Calculated properties

r2SCAN meta-GGA predicts that Pca2₁ Hf0.5Zr0.5O2 with Lu on 12.5% and Nb on 12.5% of the cation sites (zero stress, single Hf12Zr12Lu4Nb4O64 SQS, single domain, axis 1 ∥ long axis, axis 3 ∥ P (fluorite reference)) (remark: not checked against measurements) has a C11 of 320 GPa, a C22 of 376 GPa, a C33 of 371 GPa, a C23 of 120 GPa, a C13 of 89 GPa and a C12 of 118 GPa.

r2SCAN+rVV10 gives wurtzite AlN doped with 8.33% Y on the cation sites (single-domain (0001) epitaxial film, -1% biaxial strain, alloy modeled by one Al44Y4N48 SQS) (remark: not checked against measurements) a C11 of 372 GPa, a C12 of 154 GPa, a C13 of 119 GPa, a C33 of 351 GPa and a C44 of 104 GPa.

DFT (PBEsol) gives GaN (wurtzite), Sr content 12.5% and Hf content 12.5% of cation sites (cell and ions relaxed to zero stress, one Ga36Sr6Hf6N48 SQS cell, single ferroelectric domain) (remark: not checked against measurements) a C11 of 239 GPa, a C12 of 116 GPa, a C13 of 100 GPa, a C33 of 244 GPa and a C44 of 63 GPa.

r2SCAN meta-GGA predicts that wurtzite GaN doped with 41.7% Sc on the cation sites (single-domain (0001) epitaxial film, -1% biaxial strain, alloy modeled by one Ga28Sc20N48 SQS) (remark: not checked against measurements) has a C11 of 280 GPa, a C12 of 144 GPa, a C13 of 128 GPa, a C33 of 231 GPa and a C44 of 71 GPa.

HSE06 hybrid DFT predicts that Al0.67Sc0.33N (wurtzite), Mg content 4.17% and Hf content 4.17% of cation sites (cell and ions relaxed to zero stress, one Al28Sc16Hf2Mg2N48 SQS cell, single ferroelectric domain) (remark: not checked against measurements) has a C11 of 300 GPa, a C12 of 148 GPa, a C13 of 134 GPa, a C33 of 186 GPa and a C44 of 102 GPa.

r2SCAN+rVV10 predicts that AlN (wurtzite), Zn content 16.7% and Ti content 16.7% of cation sites (cell and ions relaxed to zero stress, one Al32Zn8Ti8N48 SQS cell, single ferroelectric domain) (remark: not checked against measurements) has a C11 of 341 GPa, a C12 of 144 GPa, a C13 of 122 GPa, a C33 of 297 GPa and a C44 of 97 GPa.

DFT (PBEsol) predicts that polar orthorhombic (Pca21) HfO2 with Ti on 18.8% of the cation sites (zero stress, single Hf26Ti6O64 SQS, single domain, axis 1 ∥ long axis, axis 3 ∥ P (fluorite reference)) (remark: not checked against measurements) has a C11 of 285 GPa, a C22 of 369 GPa, a C33 of 363 GPa, a C23 of 109 GPa, a C13 of 66 GPa and a C12 of 99 GPa.

DFT-LDA predicts that wurtzite AlN co-doped with Mg on 2.08% of cation sites and O on 2.08% of anion sites (cell and ions relaxed to zero stress, one Al47MgN47O SQS cell, single ferroelectric domain) (remark: not checked against measurements) has a C11 of 389 GPa, a C12 of 143 GPa, a C13 of 113 GPa, a C33 of 361 GPa and a C44 of 114 GPa.

DFT-LDA gives polar orthorhombic (Pca21) HfO2 with Y on 6.25% of the cation sites, Sc on 6.25% of the cation sites and compensating vacancies on 3.12% of the O sites (stress-free, one quasi-random Hf28Y2Sc2O62 cell, single domain, axis 1 the long one and 3 along the polarization as counted from fluorite) (remark: not checked against measurements) a C11 of 392 GPa, a C22 of 389 GPa, a C33 of 395 GPa, a C23 of 138 GPa, a C13 of 136 GPa and a C12 of 163 GPa.

DFT-LDA gives polar orthorhombic (Pca21) Hf0.5Zr0.5O2 with Ca on 3.12% of the cation sites and compensating vacancies on 1.56% of the O sites ((001) film at -2% biaxial strain, one quasi-random Zr16Hf15CaO63 cell, single domain, axis 1 the long one and 3 along the polarization as counted from fluorite) (remark: not checked against measurements) a C11 of 444 GPa, a C22 of 396 GPa, a C33 of 422 GPa, a C23 of 155 GPa, a C13 of 159 GPa and a C12 of 214 GPa.

r2SCAN+rVV10 predicts that wurtzite AlN with Mg on 16.7% of the cation sites and Ta on 8.33% of the cation sites ((0001) film at +1% biaxial strain, one quasi-random Al36Mg8Ta4N48 cell, single domain) (remark: not checked against measurements) has a C11 of 326 GPa, a C12 of 123 GPa, a C13 of 111 GPa, a C33 of 256 GPa and a C44 of 109 GPa.

r2SCAN+rVV10 predicts that AlN (wurtzite), Be content 8.33% and Hf content 8.33% of cation sites (cell and ions relaxed to zero stress, one Al40Be4Hf4N48 SQS cell, single ferroelectric domain) (remark: not checked against measurements) has a C11 of 369 GPa, a C12 of 141 GPa, a C13 of 119 GPa, a C33 of 310 GPa and a C44 of 112 GPa.

HSE06 hybrid DFT gives the polar Pca2₁ phase of ZrO2 with 12.5 cat.% In and compensating vacancies on 3.12% of O sites (zero stress, single Zr28In4O62 SQS, single domain, axis 1 ∥ long axis, axis 3 ∥ P (fluorite reference)) (remark: not checked against measurements) a C11 of 304 GPa, a C22 of 371 GPa, a C33 of 366 GPa, a C23 of 127 GPa, a C13 of 90 GPa and a C12 of 123 GPa.

DFT-LDA predicts that wurtzite Al0.75Sc0.25N with Si on 8.33% of the cation sites and C on 8.33% of the anion sites (stress-free, one quasi-random Al32Sc12Si4C4N44 cell, single domain) (remark: not checked against measurements) has a C11 of 330 GPa, a C12 of 160 GPa, a C13 of 134 GPa, a C33 of 226 GPa and a C44 of 107 GPa.

r2SCAN+rVV10 gives wurtzite ZnO doped with 8.33% Ca on the cation sites (single-domain (0001) epitaxial film, 0% biaxial strain, alloy modeled by one Zn44Ca4O48 SQS) (remark: not checked against measurements) a C11 of 198 GPa, a C12 of 129 GPa, a C13 of 115 GPa, a C33 of 185 GPa and a C44 of 35 GPa.

r2SCAN+rVV10 predicts that wurtzite AlN doped with 33.3% Lu on the cation sites (single-domain (0001) epitaxial film, +2% biaxial strain, alloy modeled by one Al32Lu16N48 SQS) (remark: not checked against measurements) has a C11 of 267 GPa, a C12 of 126 GPa, a C13 of 122 GPa, a C33 of 198 GPa and a C44 of 102 GPa.